Calculated properties

## ring opening of adsorbed cyclo[CCCHCHCHCH] to CCHCHCHCHC* on Ru(10$\bar{1}$1)
harmonic transition-state theory on rev-vdW-DF2 results
remark: this method missed its lab check on barriers
log10(k$_f$/s⁻¹) at 200 °C: 0.5
log10(k$_f$/s⁻¹) at 300 °C: 2.8
log10(k$_f$/s⁻¹) at 400 °C: 4.4
lg(k$_{rev}$/s⁻¹) at 300 °C: -3.6

## elementary step cyclo[CCCHCHCHCH]* → cyclo[CCCCHCHCH]* + H* on the Rh(211) surface
harmonic transition-state theory on r2SCAN+rVV10//rev-vdW-DF2 results
remark: the same calculation in rev-vdW-DF2 missed its lab check on barriers; the slab's lower magnetic state isn't used
log10(k$_f$/s⁻¹) at 200 °C: 5.1
log10(k$_f$/s⁻¹) at 300 °C: 6.6
log10(k$_f$/s⁻¹) at 400 °C: 7.6
log10 of the reverse rate coefficient in s⁻¹ per surface site at 300 °C, for unit coverages of the reacting species: 6.9

## CH$_2$NH* → CH$_2$N* + H* on N/Ti-terminated TiN(100)
harmonic transition-state theory on rev-vdW-DF2 results
remark: this method missed its lab check on barriers
log10(k$_f$/s⁻¹) at 200 °C: 2.5
log10(k$_f$/s⁻¹) at 300 °C: 4.3
log10(k$_f$/s⁻¹) at 400 °C: 5.6
log10 of the reverse rate coefficient in s⁻¹ per surface site at 300 °C, for unit coverages of the reacting species: 8.6
log₁₀ of the surface reaction probability per collision from the gas phase at 300 °C: -3.4

## reaction Mo(C6H6)* + O* → Mo* + cyclo[CH(O)CHCHCHCHCH]* on Mo(321)
harmonic transition-state theory on optB88-vdW//rev-vdW-DF2 results
remark: the same calculation in rev-vdW-DF2 missed its lab check on barriers; the barrier may be far too high, as the path may not begin at the reactant's lowest pose; only an estimate, as no saddle converged
log10 k$_{fwd}$ (s⁻¹ per site, unit coverages) at 200 °C: -12.6
log10 k$_{fwd}$ (s⁻¹ per site, unit coverages) at 300 °C: -8.0
log10 k$_{fwd}$ (s⁻¹ per site, unit coverages) at 400 °C: -4.8
log10 of the reverse rate coefficient in s⁻¹ per surface site at 300 °C, for unit coverages of the reacting species: 7.4

## CHOH* → COH* + H* on Si/Ti-terminated Ti$_5$Si$_3$(0001)
harmonic transition-state theory on r2SCAN+rVV10//rev-vdW-DF2 results
remark: the same calculation in rev-vdW-DF2 missed its lab check on barriers; run without spin, with rev-vdW-DF2's change with spin added; the program warned about an electronic state; the saddle is mainly another motion than the bond's breaking
log10(k$_f$/s⁻¹) at 200 °C: 4.1
log10(k$_f$/s⁻¹) at 300 °C: 5.7
log10(k$_f$/s⁻¹) at 400 °C: 6.8
log10 of the reverse rate coefficient in s⁻¹ per surface site at 300 °C, for unit coverages of the reacting species: -2.6

## SiH$_3$Cl_ad → SiH$_2$Cl_ad + H_ad on TiSi$_2$(021) (C49 phase, Si termination, axes b > c > a)
harmonic transition-state theory on r2SCAN+rVV10//rev-vdW-DF2 results
remark: the same calculation in rev-vdW-DF2 missed its lab check on barriers; the saddle has no imaginary mode on a rigid slab
log10(k$_f$/s⁻¹) at 200 °C: 11.3
log10(k$_f$/s⁻¹) at 300 °C: 11.5
log10(k$_f$/s⁻¹) at 400 °C: 11.6
log10 of the reverse rate coefficient in s⁻¹ per surface site at 300 °C, for unit coverages of the reacting species: 1.6
log₁₀ of the surface reaction probability per collision from the gas phase at 300 °C: -1.2

## the reaction Al(CH3)I* → AlI* + CH3* on Al-terminated γ-TiAl(110)
harmonic transition-state theory on optB88-vdW//rev-vdW-DF2 results
remark: the same calculation in rev-vdW-DF2 missed its lab check on barriers
log10(k$_f$/s⁻¹) at 200 °C: 8.1
log10(k$_f$/s⁻¹) at 300 °C: 8.8
log10(k$_f$/s⁻¹) at 400 °C: 9.3
log10 of the reverse rate coefficient in s⁻¹ per surface site at 300 °C, for unit coverages of the reacting species: 11.1

## reaction IrO(Cp)* → Ir(Cp)* + O* on Ir(211)
harmonic transition-state theory on RPBE//rev-vdW-DF2 results
log10(k$_f$/s⁻¹) at 200 °C: 8.6
log10(k$_f$/s⁻¹) at 300 °C: 9.3
log10(k$_f$/s⁻¹) at 400 °C: 9.8
log10 of the reverse rate coefficient in s⁻¹ per surface site at 300 °C, for unit coverages of the reacting species: 0.0

## the reaction C2H4* → CH2CH* + H* on N-terminated ε-TaN(10-11)
harmonic transition-state theory on RPBE//rev-vdW-DF2 results
log10(k$_f$/s⁻¹) at 200 °C: 5.7
log10(k$_f$/s⁻¹) at 300 °C: 6.9
log10(k$_f$/s⁻¹) at 400 °C: 7.8
log10 of the reverse rate coefficient in s⁻¹ per surface site at 300 °C, for unit coverages of the reacting species: 5.0
log₁₀ of the surface reaction probability per collision from the gas phase at 300 °C: 0.0

## the reaction WOCl* → WO* + Cl* on W(110)
harmonic transition-state theory on rev-vdW-DF2 results
remark: this method missed its lab check on barriers
log10(k$_f$/s⁻¹) at 200 °C: 5.1
log10(k$_f$/s⁻¹) at 300 °C: 6.4
log10(k$_f$/s⁻¹) at 400 °C: 7.4
log10 of the reverse rate coefficient in s⁻¹ per surface site at 300 °C, for unit coverages of the reacting species: 11.4

## elementary step CH$_3$NH* → CH$_3$* + NH* on Al$_3$Sc(111) with mixed Al/Sc termination
harmonic transition-state theory on r2SCAN+rVV10//rev-vdW-DF2 results
remark: the same calculation in rev-vdW-DF2 missed its lab check on barriers
log10(k$_f$/s⁻¹) at 200 °C: 0.4
log10(k$_f$/s⁻¹) at 300 °C: 2.7
log10(k$_f$/s⁻¹) at 400 °C: 4.4
log10 of the reverse rate coefficient in s⁻¹ per surface site at 300 °C, for unit coverages of the reacting species: -7.0

## dissociation of adsorbed C$_2$H$_2$ into CHC* and H* on Al-terminated Al$_3$Ta(110)
harmonic transition-state theory on rev-vdW-DF2 results
remark: this method missed its lab check on barriers
log10(k$_f$/s⁻¹) at 200 °C: 1.8
log10(k$_f$/s⁻¹) at 300 °C: 3.8
log10(k$_f$/s⁻¹) at 400 °C: 5.3
log10 of the reverse rate coefficient in s⁻¹ per surface site at 300 °C, for unit coverages of the reacting species: 7.8
log₁₀ of the surface reaction probability per collision from the gas phase at 300 °C: 0.0

## the reaction Al(EtCp)I2* → AlI2* + (EtCp)* on Al/Co-terminated CoAl(110)
harmonic transition-state theory on r2SCAN+rVV10//rev-vdW-DF2 results
remark: the same calculation in rev-vdW-DF2 missed its lab check on barriers; a bond is so stretched that an adsorbate may be little more than its pieces; the energy of spin polarization is rev-vdW-DF2's; the program warned about an electronic state; the barrier may be far too high, as the path may not begin at the reactant's lowest pose; the slab's lower magnetic state isn't used
log10(k$_f$/s⁻¹) at 200 °C: -4.0
log10(k$_f$/s⁻¹) at 300 °C: -0.9
log10(k$_f$/s⁻¹) at 400 °C: 1.4
log10 of the reverse rate coefficient in s⁻¹ per surface site at 300 °C, for unit coverages of the reacting species: 0.9

## CHCHCHCHCHCHCHC* → CHCHCHCH* + CHCHCHC* on Al-terminated θ-CuAl$_2$(001)
harmonic transition-state theory on optB88-vdW//rev-vdW-DF2 results
remark: the same calculation in rev-vdW-DF2 missed its lab check on barriers
log10(k$_f$/s⁻¹) at 200 °C: -1.1
log10(k$_f$/s⁻¹) at 300 °C: 1.5
log10(k$_f$/s⁻¹) at 400 °C: 3.3
log10 of the reverse rate coefficient in s⁻¹ per surface site at 300 °C, for unit coverages of the reacting species: 5.6

## surface reaction SiCl$_3$CH$_3$_ads → CH$_3$_ads + SiCl$_3$_ads on tetragonal WSi$_2$(112), Si termination
harmonic transition-state theory on rev-vdW-DF2 results
remark: this method missed its lab check on barriers; only an estimate, as no saddle converged
log10(k$_f$/s⁻¹) at 200 °C: -7.7
log10(k$_f$/s⁻¹) at 300 °C: -4.1
log10(k$_f$/s⁻¹) at 400 °C: -1.6
log10 of the reverse rate coefficient in s⁻¹ per surface site at 300 °C, for unit coverages of the reacting species: -14.2
log₁₀ of the surface reaction probability per collision from the gas phase at 300 °C: -16.8

## HCHO* → HCO* + H* on Cu(111)
harmonic transition-state theory on optB88-vdW//rev-vdW-DF2 results
remark: the same calculation in rev-vdW-DF2 missed its lab check on barriers
log10(k$_f$/s⁻¹) at 200 °C: 6.1
log10(k$_f$/s⁻¹) at 300 °C: 7.4
log10(k$_f$/s⁻¹) at 400 °C: 8.3
log10 of the reverse rate coefficient in s⁻¹ per surface site at 300 °C, for unit coverages of the reacting species: 8.6
log₁₀ of the surface reaction probability per collision from the gas phase at 300 °C: -7.0